Computed values

formula & space group & case & method & remark & result \\
\hline
β-Ga2O3 & C2/m & Mg on Ga's site, charge -1, on the Ga site with 6 O at 1.94 to 2.07 Å & r²SCAN & such values missed their lab check & average change in oxygen 1s binding energy from its perfect-crystal value for 3 atoms 2.0 Å from the defect center (initial-state approximation) -1.02 eV; average initial-state O 1s core-level shift (CLS, binding-energy scale) from pristine bulk for 2 atoms in the shell 2.1 Å from the defect center, lower in value of the shell's 2 environments -0.80 eV; initial-state O 1s core-level shift (CLS, binding-energy scale) from pristine bulk for one atom in the shell 2.1 Å from the defect center, higher in value of the shell's 2 site classes -0.77 eV \\
wurtzite ZnO & #186 & complex formed by a substitutional fluorine impurity at the oxygen site and a zinc monovacancy, charge -1 & r²SCAN & such values missed their lab check & average change in oxygen 1s binding energy from its perfect-crystal value for 2 atoms 2.7 Å from the defect center (initial-state approximation) -1.55 eV; O 1s binding energy shift relative to defect-free bulk in the initial-state approximation (single atom 2.8 Å from the defect centre) -1.52 eV; average change in oxygen 1s binding energy from its perfect-crystal value for 2 atoms 3.7 Å from the defect center (initial-state approximation) -0.17 eV; average change in oxygen 1s binding energy from its perfect-crystal value for 2 atoms 4.0 Å from the defect center (initial-state approximation) -0.17 eV \\
ordered Hf0.5Zr0.5O2 & #7 & complex formed by a substitutional fluorine impurity at the oxygen site and the hydrogen interstitial, polar orthorhombic phase, Hf and Zr in alternate (001) planes, charge 0, on the O site with 2 Zr at 2.04 to 2.16 Å and 1 Hf at 2.13 Å & r²SCAN & such values missed their lab check & O 1s binding energy shift relative to defect-free bulk in the initial-state approximation (single atom 3.3 Å from the defect centre) -0.06 eV; O 1s binding energy shift relative to defect-free bulk in the initial-state approximation (single atom 3.4 Å from the defect centre) -0.03 eV; O 1s binding energy shift relative to defect-free bulk in the initial-state approximation (single atom 4.2 Å from the defect centre) 0.22 eV; O 1s binding energy shift relative to defect-free bulk in the initial-state approximation (single atom 4.4 Å from the defect centre) 0.16 eV \\
quartz (SiO2) & #154 & complex formed by a substitutional fluorine impurity at the oxygen site and a substitutional hafnium impurity at the silicon site, charge +1 & r²SCAN & such values missed their lab check & O 1s binding energy shift relative to defect-free bulk in the initial-state approximation (single atom 3.4 Å from the defect centre) 0.63 eV; O 1s binding energy shift relative to defect-free bulk in the initial-state approximation (single atom 3.7 Å from the defect centre) 2.35 eV; initial-state ΔBE(O 1s) w.r.t. perfect crystal (one atom at r = 3.8 Å from defect center, 3rd highest value of 3 site types at this r) 0.62 eV; initial-state O 1s core-level binding energy shift relative to the pristine crystal for an atom 3.8 Å from the defect center (2nd highest value among 3 inequivalent site types at that distance) 1.28 eV; O 1s binding energy shift from the defect-free crystal in the initial-state approximation, for one atom 3.8 Å from the defect centre (highest value of 3 site types at this distance) 2.18 eV; initial-state O 1s ΔBE referenced to the defect-free host (1 atom, distance to defect center 4.2 Å, algebraic minimum over 2 nonequivalent sites at that distance) 0.45 eV \\
monoclinic HfO2 & #14 & complex formed by a substitutional tin impurity at the hafnium site and the nitrogen interstitial, charge +3 & r²SCAN & such values missed their lab check & O 1s BE(defective) − BE(pristine), initial state only, single atom, 4th highest value of 4 kinds of site at 2.1 Å from the defect centre 0.72 eV; initial-state ΔBE(O 1s) w.r.t. perfect crystal (one atom at r = 2.1 Å from defect center, 3rd highest value of 4 site types at this r) 0.92 eV; initial-state O 1s core-level binding energy shift relative to the pristine crystal for an atom 2.1 Å from the defect center (2nd highest value among 4 inequivalent site types at that distance) 2.49 eV; O 1s binding energy shift from the defect-free crystal in the initial-state approximation, for one atom 2.1 Å from the defect centre (highest value of 4 site types at this distance) 2.93 eV; initial-state O 1s ΔBE referenced to the defect-free host (1 atom, distance to defect center 2.2 Å, algebraic minimum over 2 nonequivalent sites at that distance) 1.05 eV; initial-state O 1s core-level shift (CLS, binding-energy scale) from pristine bulk for one atom in the shell 2.2 Å from the defect center, higher in value of the shell's 2 site classes 2.66 eV \\
bixbyite In2O3 & - & complex formed by a substitutional zirconium impurity at the indium site and interstitial oxygen, charge +1, on the In site with 6 O at 2.13 to 2.23 Å & r²SCAN & such values missed their lab check & O 1s binding energy shift relative to defect-free bulk in the initial-state approximation (single atom 3.5 Å from the defect centre) 0.38 eV; average change in oxygen 1s binding energy from its perfect-crystal value for 2 atoms 3.6 Å from the defect center (initial-state approximation) 0.27 eV; O 1s binding energy shift relative to defect-free bulk in the initial-state approximation (single atom 4.0 Å from the defect centre) 0.52 eV; O 1s binding energy shift relative to defect-free bulk in the initial-state approximation (single atom 5.2 Å from the defect centre) 0.44 eV \\
α-Al2O3 & - & complex formed by a substitutional carbon impurity at the aluminum site and an oxygen monovacancy, charge +1 & r²SCAN & such values missed their lab check & average change in oxygen 1s binding energy from its perfect-crystal value for 2 atoms 1.9 Å from the defect center (initial-state approximation) 2.37 eV; initial-state ΔBE(O 1s) w.r.t. perfect crystal (one atom at r = 2.6 Å from defect center, 3rd highest value of 3 site types at this r) -0.82 eV; initial-state O 1s core-level binding energy shift relative to the pristine crystal for an atom 2.6 Å from the defect center (2nd highest value among 3 inequivalent site types at that distance) 0.62 eV; initial-state O 1s core-level binding energy shift relative to pristine bulk, averaged over 2 atoms at 2.6 Å from the defect center (highest value among 3 inequivalent site types at that distance) 0.74 eV; O 1s binding energy shift relative to defect-free bulk in the initial-state approximation (single atom 2.7 Å from the defect centre) -0.89 eV; initial-state O 1s ΔBE referenced to the defect-free host (1 atom, distance to defect center 3.1 Å, algebraic minimum over 2 nonequivalent sites at that distance) 0.74 eV \\
monoclinic ZrO2 & - & substitutional lithium impurity at the zirconium site, charge -3 & r²SCAN & such values missed their lab check & average change in oxygen 1s binding energy from its perfect-crystal value for 2 atoms 2.0 Å from the defect center (initial-state approximation) -1.10 eV; O 1s binding energy shift relative to defect-free bulk in the initial-state approximation (single atom 2.1 Å from the defect centre) -0.99 eV; O 1s binding energy shift relative to defect-free bulk in the initial-state approximation (single atom 2.4 Å from the defect centre) -1.02 eV; initial-state O 1s ΔBE referenced to the defect-free host (1 atom, distance to defect center 2.5 Å, algebraic minimum over 2 nonequivalent sites at that distance) -1.09 eV; initial-state O 1s core-level shift (CLS, binding-energy scale) from pristine bulk for one atom in the shell 2.5 Å from the defect center, higher in value of the shell's 2 site classes -0.86 eV; O 1s binding energy shift relative to defect-free bulk in the initial-state approximation (single atom 2.6 Å from the defect centre) -1.05 eV \\
ZnGaInO4 & #10 & complex formed by a substitutional aluminum impurity at the gallium site and a zinc monovacancy, Ga and Zn ordered in rows, charge -2 & r²SCAN & such values missed their lab check & O 1s binding energy shift relative to defect-free bulk in the initial-state approximation (single atom 3.4 Å from the defect centre) -0.80 eV; O 1s binding energy shift relative to defect-free bulk in the initial-state approximation (single atom 3.6 Å from the defect centre) -1.38 eV \\
rutile SnO2 & P42/mnm & Ta on Sn's site next to Zn on Sn's site, charge -1 & r²SCAN & such values missed their lab check & average change in oxygen 1s binding energy from its perfect-crystal value for 2 atoms 1.4 Å from the defect center (initial-state approximation) -0.39 eV; average change in oxygen 1s binding energy from its perfect-crystal value for 2 atoms 2.5 Å from the defect center (initial-state approximation) -0.86 eV; average change in oxygen 1s binding energy from its perfect-crystal value for 2 atoms 2.6 Å from the defect center (initial-state approximation) -0.15 eV; average change in oxygen 1s binding energy from its perfect-crystal value for 2 atoms 3.4 Å from the defect center (initial-state approximation) -1.13 eV; average change in oxygen 1s binding energy from its perfect-crystal value for 2 atoms 3.5 Å from the defect center (initial-state approximation) -0.30 eV; average change in oxygen 1s binding energy from its perfect-crystal value for 2 atoms 3.9 Å from the defect center (initial-state approximation) -0.30 eV \\